Calculated properties

Within r2SCAN+rVV10, an unsupported 6-cation-layer ZrO₂ (100) slab cleaved from the monoclinic P21/c phase (double-sided HCl adsorption, 1 per side per 28 Å² cell) (remark: not checked against measurements) is found to have a mean cation–anion bond length in cation layer 1 (numbered from the surface, average of the two faces) of 2.151 Å, a mean cation–anion bond length in cation layer 2 (numbered from the surface, average of the two faces) of 2.142 Å and a mean cation–anion bond length in cation layer 3 (numbered from the surface, average of the two faces) of 2.143 Å.

Within ωB97X-D3(BJ), gaseous VOCl⁺ (doublet, cation of: chlorooxovanadium) is found to have a ZPE of 0.122 eV.

Within rev-vdW-DF2//r2SCAN+rVV10, EtI adsorbed on Si(100)-(2×1), with one H on each dimer atom (molecular adsorption, coverage 0.85 nm⁻²) (remark: not checked against measurements) is found to have an E_ads (negative for stable adsorption) of -0.30 eV.

Calcium substituting for magnesium in MgO (neutral, defect concentration 1 × 10²⁰ cm⁻³) was studied in PBEsol (partly with r2SCAN force constants) + T-matrix and Boltzmann transport (remark: the same calculation in r2SCAN missed its lab check), where its lattice thermal conductivity (LTC) at T = 200 K equals 74.4 W/(m K), its lattice thermal conductivity (LTC) at T = 400 K equals 35.4 W/(m K) and its lattice thermal conductivity (LTC) at T = 600 K equals 22.5 W/(m K).

loss of one H atom from adsorbed NH₃ to the surface, forming NH₂* and H*, on Al-terminated Al₃Ta(110) was studied in RPBE//rev-vdW-DF2 (remark: not checked against measurements), where its reaction energy relative to isolated adsorbed species, without coadsorbate interactions equals -0.15 eV.

Within r2SCAN, zinc substituting for silicon in β-Si₃N₄ (P6₃/m) (N↑ − N↓ equivalent to 1 μB at q = -1 and 0 μB at q = -2) (remark: from an extrapolated curve; such values missed their lab check) is found to have an E_rel (q = -1, from the q = -2 geometry) of 0.49 eV and a Huang–Rhys factor S for relaxation in charge state -1 from the geometry of charge state -2 of 6.3.

the dissociation step *CHCCH → *CHC + *CH on the (110) facet of Mo was studied in harmonic transition-state theory on r2SCAN+rVV10//rev-vdW-DF2 (remark: the same calculation in rev-vdW-DF2 missed its lab check on barriers), where its log10 k_fwd (s⁻¹) at 200 °C equals 8.0, its log10 k_fwd (s⁻¹) at 300 °C equals 8.9, its log10 k_fwd (s⁻¹) at 400 °C equals 9.6 and its log10 of the reverse reaction rate per site in s⁻¹ at unit coverages and 300 °C equals 0.4.

Within RPBE, Zn-for-Al substitution at the Σ5 (310)[001] symmetric tilt grain boundary in NiAl of CsCl type (1 solute atom per 0.78 nm²) (remark: not checked against measurements) is found to have a lowest segregation energy, referenced to a substitutional site in bulk NiAl (negative values favour segregation) of -0.29 eV.